DFT results

LiSiON (space group Pca21), at 300 K by r2SCAN meta-GGA → frequency at 50% cumulative lattice thermal conductivity 118 cm-1, frequency at 90% cumulative lattice thermal conductivity 327 cm-1
Fe3Ge2O8 (space group P21/c), at 600 K by r²SCAN+U → frequency at 50% cumulative lattice thermal conductivity 58 cm-1, frequency at 90% cumulative lattice thermal conductivity 124 cm-1
CaCr2Se4 (space group P2/m), at 600 K by r2SCAN meta-GGA → frequency at 50% cumulative lattice thermal conductivity 75 cm-1, frequency at 90% cumulative lattice thermal conductivity 159 cm-1
BaMg3TiN4 (space group Cm), at 600 K by r2SCAN meta-GGA → frequency at 50% cumulative lattice thermal conductivity 77 cm-1, frequency at 90% cumulative lattice thermal conductivity 335 cm-1
AgPd2S3 (space group P-3m1), at 300 K by r2SCAN meta-GGA → frequency at 50% cumulative lattice thermal conductivity 42 cm-1, frequency at 90% cumulative lattice thermal conductivity 235 cm-1
Ba2FeNbO6 (space group Fm-3m), at 300 K by r²SCAN+U → frequency at 50% cumulative lattice thermal conductivity 85 cm-1, frequency at 90% cumulative lattice thermal conductivity 266 cm-1
ScAsO3 (space group R3m), at 300 K by r2SCAN meta-GGA → frequency at 50% cumulative lattice thermal conductivity 52 cm-1, frequency at 90% cumulative lattice thermal conductivity 120 cm-1
Hf3SnO8 (space group P2), at 600 K by r2SCAN meta-GGA → frequency at 50% cumulative lattice thermal conductivity 63 cm-1, frequency at 90% cumulative lattice thermal conductivity 263 cm-1
D023 MnPd3 (space group I4/mmm), at 300 K by r2SCAN meta-GGA → frequency at 50% cumulative lattice thermal conductivity 77 cm-1, frequency at 90% cumulative lattice thermal conductivity 149 cm-1
rhombohedral NaNbO3 (space group R3c), at 300 K by r2SCAN meta-GGA → frequency at 50% cumulative lattice thermal conductivity 93 cm-1, frequency at 90% cumulative lattice thermal conductivity 326 cm-1
Ba2SnSb2 (space group Cmc21), at 300 K by r²SCAN+rVV10 → frequency at 50% cumulative lattice thermal conductivity 30 cm-1, frequency at 90% cumulative lattice thermal conductivity 73 cm-1
YScO2S (space group P4mm), at 600 K by r2SCAN meta-GGA → frequency at 50% cumulative lattice thermal conductivity 76 cm-1, frequency at 90% cumulative lattice thermal conductivity 306 cm-1
Gd3ScO6 (space group Cmc21), at 600 K by r2SCAN meta-GGA → frequency at 50% cumulative lattice thermal conductivity 49 cm-1, frequency at 90% cumulative lattice thermal conductivity 186 cm-1
L12 CrPt3, at 300 K by r2SCAN meta-GGA → frequency at 50% cumulative lattice thermal conductivity 65 cm-1, frequency at 90% cumulative lattice thermal conductivity 136 cm-1
SrCaZnBi2 (space group Cmc21), at 300 K by r²SCAN+rVV10 → frequency at 50% cumulative lattice thermal conductivity 32 cm-1, frequency at 90% cumulative lattice thermal conductivity 121 cm-1
Hf2N2S (space group P63/mmc), at 300 K by r2SCAN meta-GGA → frequency at 50% cumulative lattice thermal conductivity 81 cm-1, frequency at 90% cumulative lattice thermal conductivity 181 cm-1
BaHfSi3O9 (space group P-6c2), at 300 K by r2SCAN meta-GGA → frequency at 50% cumulative lattice thermal conductivity 48 cm-1, frequency at 90% cumulative lattice thermal conductivity 280 cm-1
BaSm2PdO5 (space group P4/mbm), at 300 K by r2SCAN meta-GGA → frequency at 50% cumulative lattice thermal conductivity 61 cm-1, frequency at 90% cumulative lattice thermal conductivity 275 cm-1
CdSnSbAs (space group I212121), at 600 K by r²SCAN+rVV10 → frequency at 50% cumulative lattice thermal conductivity 25 cm-1, frequency at 90% cumulative lattice thermal conductivity 83 cm-1
InMoO4 (space group C2/c), at 300 K by r²SCAN+U → frequency at 50% cumulative lattice thermal conductivity 66 cm-1, frequency at 90% cumulative lattice thermal conductivity 292 cm-1
BiScIrO6 (space group P-31c), at 300 K by r2SCAN meta-GGA → frequency at 50% cumulative lattice thermal conductivity 52 cm-1, frequency at 90% cumulative lattice thermal conductivity 286 cm-1
Sn2WO5 (space group P21/c), at 600 K by r²SCAN+rVV10 → frequency at 50% cumulative lattice thermal conductivity 30 cm-1, frequency at 90% cumulative lattice thermal conductivity 299 cm-1
ZnCo2Te4 (space group Fd-3m), at 300 K by r2SCAN meta-GGA → frequency at 50% cumulative lattice thermal conductivity 41 cm-1, frequency at 90% cumulative lattice thermal conductivity 97 cm-1
ordered Cd0.5Zn0.5Te (space group P-4m2), at 300 K by r²SCAN+rVV10 → frequency at 50% cumulative lattice thermal conductivity 31 cm-1, frequency at 90% cumulative lattice thermal conductivity 72 cm-1
Ga7AlP8 (space group F-43m), at 300 K by r2SCAN meta-GGA → frequency at 50% cumulative lattice thermal conductivity 54 cm-1, frequency at 90% cumulative lattice thermal conductivity 100 cm-1
La2Mn2O3Se2 (space group I4/mmm), at 300 K by r2SCAN meta-GGA → frequency at 50% cumulative lattice thermal conductivity 89 cm-1, frequency at 90% cumulative lattice thermal conductivity 357 cm-1
MgRh2IrO6 (space group R3), at 600 K by r2SCAN meta-GGA → frequency at 50% cumulative lattice thermal conductivity 82 cm-1, frequency at 90% cumulative lattice thermal conductivity 141 cm-1
InS (space group Pnnm), at 600 K by r2SCAN meta-GGA → frequency at 50% cumulative lattice thermal conductivity 31 cm-1, frequency at 90% cumulative lattice thermal conductivity 85 cm-1
VSbO4 (space group P21/c), at 600 K by r2SCAN meta-GGA → frequency at 50% cumulative lattice thermal conductivity 100 cm-1, frequency at 90% cumulative lattice thermal conductivity 256 cm-1
Cs2U2O7 (space group C2/m), at 300 K by r2SCAN meta-GGA → frequency at 50% cumulative lattice thermal conductivity 89 cm-1, frequency at 90% cumulative lattice thermal conductivity 530 cm-1
MgPTe3 (space group C2/m), at 300 K by r²SCAN+rVV10 → frequency at 50% cumulative lattice thermal conductivity 32 cm-1, frequency at 90% cumulative lattice thermal conductivity 64 cm-1
Rb2Nb6VCl18 (space group R-3), at 600 K by r²SCAN+U → frequency at 50% cumulative lattice thermal conductivity 30 cm-1, frequency at 90% cumulative lattice thermal conductivity 111 cm-1